formula; case; theory; remark; vertical 0-to--1 level measured from the valence band maximum of 4H-SiC [eV]; relaxation energy after the vertical transition from charge 0 to -1 [eV]; configuration coordinate displacement ΔQ for the 0/-1 transition [amu^½ Å]
interstitial C near the interface of SiO2 on the polar faces of 4H-SiC; 6.1 Å into the 4H-SiC from interface 2, the C face, (000-1), of 4H-SiC against SiO2, bonded to 1 C + 2 Si at charge +2, bonded to 4 Si at charge -2; DFT-HSE06; "one site in one model; a lower state of another sort isn't counted; the defect moves or rebonds away from this site; this method missed its lab check; includes rebonding"; 3.10; 0.50; 9.7